According to DFT (r2SCAN), ZnO:Ge (P6_3mc, N_Ge = 8.8×10²⁰ cm⁻³, substitutional on 2.08% of the Zn sublattice) (periodic array of neutral dopants, at the undoped r2SCAN lattice, site symmetry 3m, no spin-orbit coupling) (remark: not checked against measurements) has a calculated band gap of the undoped host of 1.232 eV.

At the hybrid DFT (HSE06) level, Li on Ga's site next to Zn on Ga's site in wurtzite GaN (space group P63mc) (in its lowest form at each charge) (remark: the pair may not be bound; not checked against measurements) shows a transition level above the valence band top at a hydrostatic volume change of -1.5% (-2/-3) of 2.052 eV, a transition level above the valence band top at a hydrostatic volume change of +1.5% (-2/-3) of 2.029 eV, a transition level above the valence band top at -2% biaxial strain in the (001) plane (-2/-3) of 2.016 eV, a transition level above the valence band top at +2% biaxial strain in the (001) plane (-2/-3) of 1.927 eV, a transition level above the valence band top at -1% strain under uniaxial stress along [100] in the most favourable orientation (-2/-3) of 2.003 eV and a transition level above the valence band top at +1% strain under uniaxial stress along [100] in the most favourable orientation (-2/-3) of 2.016 eV.

At the r²SCAN+rVV10 level, the reaction Ti(NMe2)4 → Ti(NMe2)3* + NMe2* (dissociative adsorption) on unpassivated Ir(111) surface (1.02 nm² cell) shows a zero-point correction to the adsorption energy before reaction of 0.03 eV and a zero-point correction to the reaction energy (from the separated reactants to the product) of -0.01 eV.

At the harmonic transition-state theory on r²SCAN+rVV10//rev-vdW-DF2 level, the dissociation of adsorbed CH3CH(CH3)OH into adsorbed CH3CH(CH3)O and H on F-precovered Ru(0001) (11.8 F atoms per nm²) (1.02 nm² cell) (remark: the same calculation in rev-vdW-DF2 missed its lab check on clean surfaces' barriers; may be too fast, as any rise to the separated fragments isn't counted) shows a log10 of the forward rate constant in s⁻¹ (200 °C) of -8.6, a log10 of the forward rate constant in s⁻¹ (300 °C) of -4.7, a log10 of the forward rate constant in s⁻¹ (400 °C) of -2.0 and a log10 of the reaction probability per collision from the gas (300 °C, if the layer doesn't block it) of -8.4.

According to DFT (r2SCAN), a S–Ge defect pair (S_{N}–Ge_{Al}) in 2H-AlN (charge -2, atom: Ge with 2 N at 2.01 to 2.46 Å, 1 S at 2.32 Å and 3 Al at 2.44 to 2.62 Å, part of the defect) has a Bader charge of Ge (ground state) of -0.16 e.

At the HSE06 on r²SCAN geometries level, an O atom (bonded to 2 In and 1 Ga; 3.41 Å from the defect) at an O vacancy holding two H (charge +2; as one H on metal and a hydroxyl; the missing O was bonded to 2 Ga; nearest metals Ga at 1.8 Å, Ga at 2.0 Å, Ga at 2.7 Å, In at 3.3 Å and In at 3.5 Å) in amorphous In-Ga oxide (In:Ga = 1:2) (remark: such values missed their lab check; a learned potential made the glass) shows a quadrupole coupling C_Q of ¹⁷O of 5.85 MHz.

At the r²SCAN+rVV10 level, the reaction OH* + HCOOH → O2CH* + H2O (surface group's replacement) on hydroxylated rutile-phase SnO2(110) bearing 4.7 terminal and 4.7 bridging OH groups per nm² (1.29 nm² cell) (remark: sensitive to the slab's thickness) shows a Bader charge of the reacting Sn atom at the transition state of 2.59 e and a Bader charge of the reacting H atom at the transition state of 0.64 e.

At the DFT (r2SCAN) level, the Mg–vacancy pair (V_{C}–Mg_{C}) in cubic diamond (C) (net spin 2 μB at charge -2 and 1 μB at charge -3) (remark: an unsure charge correction) shows a mass-weighted displacement ΔQ between the charge states (-2/-3) of 0.14 amu^½ Å and a largest displacement of an atom between the charge states (-2/-3) of 0.01 Å.

According to hybrid DFT (HSE06), a F substitutional on P in Ga3AlP4 (space group P-43m) (an ordered alloy) (remark: a charge may not be stable) has a lowest stable charge of -2 e.

According to r²SCAN+rVV10 + transition-state theory with a kT/h prefactor, a near-interface O vacancy in the nitrided SiO2/4H-SiC system on the polar (0001) and (000-1) faces (5.6 Å into the amorphous SiO2 from interface 1, the Si face, (0001), of 4H-SiC against nitrided SiO2, total charge 0, reaction: Si-Si + H2O → Si-OH + H-Si) (remark: one path at one site in one model; may include a change elsewhere in the stack; not checked against measurements) has a log10 of the zero-point-corrected forward rate per second (at 125 °C) of -0.5, a log10 of the zero-point-corrected forward rate per second (at 400 °C) of 5.2, a log10 of the zero-point-corrected reverse rate per second (at 125 °C) of -30.6 and a log10 of the zero-point-corrected reverse rate per second (at 400 °C) of -12.6.

According to hybrid DFT (HSE06), a Sc–Al defect pair (Sc_{Hf}–Al_{Hf}) in baddeleyite-type HfO2 (charge -1, spin 1/2, about C1 symmetry, nucleus: O with 1 Al at 1.87 Å, 1 Hf at 2.12 Å and 1 Sc at 2.76 Å, with the most spin) (remark: this charge is never the stable one) has an isotropic ¹⁷O hyperfine coupling a of -52.3 MHz, an axial ¹⁷O hyperfine coupling b (A∥ = a + 2b) of -98.1 MHz, a quadrupole coupling eQVzz/h of ¹⁷O of -10.6 MHz, a field-gradient asymmetry η of 0.58, a net spin on the atom (in its Voronoi cell) of 0.627 electrons and a net s spin on the atom (in its PAW sphere) of 0.011 electrons.

According to HSE06-D3(BJ)//r²SCAN+rVV10 with a CCSD(T) cluster correction, the etch step (*Si)SiF3 + Br(g) → *Si• + SiBrF3(g) (Br• breaking the last Si-Si back bond; once the site has reacted with 2 F2) on Si(111) with one F bonded to every outermost Si atom (1.15 nm² cell) (remark: not checked against measurements; an adsorbed atom starts beneath the surface; without the halogen atom's spin-orbit coupling) has an adsorption energy before reaction (negative if bound) of -0.10 eV and a reaction energy (from the separated reactants to the separated products) of -2.17 eV.

According to PBEsol + dilute-defect thermodynamics with r²SCAN vibrations, Ta_Al–Al_i complex in Al3Ta (space group I4/mmm) (lowest such form found, D022 structure) (remark: not checked against measurements) has a log10 of the equilibrium concentration per lattice site at 400 °C (stoichiometric crystal) of -36.2, a log10 of the equilibrium concentration per lattice site at 400 °C (0.2 at.% excess Al) of -42.7 and a log10 of the equilibrium concentration per lattice site at 400 °C (0.2 at.% excess Ta) of -31.3.

According to hybrid DFT (HSE06), an O–Ge defect pair (O_{i}–Ge_{Al}) in corundum (Al2O3) (charge 0, spin 1/2, about C1 symmetry, nucleus: Al with 7 O at 1.87 to 2.12 Å, 2.01 Å from the atom with the most spin) (remark: this charge is never the stable one; the isotropic part lacks core polarization) has an isotropic ²⁷Al hyperfine coupling a of -28.5 MHz and an axial ²⁷Al hyperfine coupling b (A∥ = a + 2b) of -0.74 MHz.

At the HSE06 on r²SCAN geometries level, a Zn atom (bonded to 4 O; 2.99 Å from the defect) at interstitial H (charge -1; as a hydroxyl; nearest metals Zn at 2.2 Å, In at 2.4 Å, Zn at 2.4 Å, Zn at 2.7 Å and Zn at 3.0 Å) in amorphous In-Ga-Zn-O (In:Ga:Zn = 1:1:2) (remark: such values missed their lab check; a learned potential made the glass; it may ionize in a larger cell; metals trap two of the electrons, and in HSE06 such forms are almost never as stable as charge +1; the sign means little, as η is near 1) shows a quadrupole coupling C_Q of ⁶⁷Zn of -19.2 MHz.

According to rev-vdW-DF2, an ordered monolayer of the thiol C6H6S (R-SH → RS* + H*, R = phenyl, H* on a surface anion) on bare tetragonal SrTiO3(001), SrO-ended (3.3 molecules per nm², 1 per cell) (remark: this kind of calculation missed its lab check; such tilts were far too large) has a tilt of the tails from the surface normal of 45 degrees.

At the DFT (r2SCAN) level, an O atom (bonded to 3 In and 1 Zn; 3.08 Å from the defect) at an O vacancy holding two H (charge 0; as two H on metals; the missing O was bonded to 2 In, 1 Ga and 1 Zn; nearest metals In at 2.0 Å, In at 2.2 Å, Ga at 2.3 Å, Zn at 2.8 Å and Ga at 3.3 Å) in amorphous In-Ga-Zn-O (In:Ga:Zn = 3:1:2) (remark: not checked against measurements; a learned potential made the glass; includes a lasting rearrangement of the glass; with the core hole its sign may differ) shows an initial-state O 1s binding-energy shift (relative to its element's mean in the defect-free film) of -0.12 eV and an initial-state O 1s binding-energy shift (relative to the same atom without the defect) of 0.00 eV.

According to DFT (r2SCAN), diffusion of the interstitial O along the coincidence interface of C54 TiSi2(001) with N-terminated TiN(111) (matched at 7:19 surface cells, rotated by 4.2°, TiN strained by -3.1% and -3.6%, with a the shortest axis and c the longest) (remark: this method missed its lab check; an idealized interface; some host atoms leave their sites in the lowest form) has a segregation energy from the same defect in bulk TiSi2 (negative if bound) of -2.61 eV.

At the DFT (r2SCAN) level, an extra Rh atom in amorphous SnO2 (Fermi level at mid-gap) (remark: not checked against measurements; a learned potential made the glass; charge or spin leaves the guest in some cells) shows a most stable charge state of 3 e.

According to LAK on r²SCAN geometries, a Ga atom (bonded to 4 O; 2.71 Å from the defect) at interstitial H (charge -1; as a hydroxyl; nearest metals Ga at 2.4 Å, Zn at 2.7 Å, Ga at 2.7 Å, Ga at 3.0 Å and Zn at 3.1 Å) in amorphous ternary oxide containing gallium and zinc in a mole ratio of 2 to 1 (remark: such values missed their lab check; a learned potential made the glass; metals trap two of the electrons) has a quadrupole coupling C_Q of ⁷¹Ga of 8.0 MHz.

At the binary-encounter-Bethe (BEB) theory on G0W0 levels//ωB97X-D3(BJ) level, gaseous CoH(chd) (name: (1,3-cyclohexadiene)hydridocobalt) (remark: not checked against measurements) shows a total electron-impact ionization cross section at 8 eV of 0.0438 Å², a total electron-impact ionization cross section at 10 eV of 0.614 Å², a total electron-impact ionization cross section at 12 eV of 1.51 Å², a total electron-impact ionization cross section at 15 eV of 3.48 Å², a total electron-impact ionization cross section at 20 eV of 7.36 Å² and a total electron-impact ionization cross section at 30 eV of 13.2 Å².

According to DD-PBE0 on HSE06 geometries, an Ir substitutional on In in cubic In2O3 (charge +1, spin 1/2, on the In site with 6 O at a mean 2.18 Å, about Ci symmetry, nucleus: O with 1 Ir at 2.01 Å and 3 In at 2.21 to 2.29 Å, 2.01 Å from the atom with the most spin, mean of 2 alike) has an isotropic ¹⁷O hyperfine coupling a of -2.26 MHz, an axial ¹⁷O hyperfine coupling b (A∥ = a + 2b) of -7.30 MHz, a quadrupole coupling eQVzz/h of ¹⁷O of -4.24 MHz and a net spin on the atom (in its Voronoi cell) of 0.043 electrons.

According to transition-state theory on RPBE with PBEsol's prefactor, an isolated Fe adatom on Rh(110) (remark: the same calculation in r2SCAN+rVV10 missed its lab check on barriers) has a rate per path of hopping in the second easiest direction (25 °C) of 1e-09 s⁻¹, a rate per path of hopping in the second easiest direction (100 °C) of 2.1e-05 s⁻¹, a rate per path of hopping in the second easiest direction (250 °C) of 1.7 s⁻¹ and a rate per path of hopping in the second easiest direction (400 °C) of 880 s⁻¹.

At the DD-RSH-CAM level, interstitial Mn in rutile GeO2 (remark: a lower state may be missing; less sure for a partly filled d or f shell; a charge may not be stable; the host's gap may be too wide; this method missed its lab check) shows a transition level above valence band (+4/+3) of 0.68 eV and a transition level below conduction band (+4/+3) of 4.51 eV.